HSE predicts that arsenic at an interstitial site in sinoite (Si2ON2) (with the pure elements as reservoirs) (remark: a lower state may be missing; not checked against measurements) has an E_form at the VBM (q = -1) of 9.53 eV and an E_form at the VBM (q = -3) of 19.20 eV.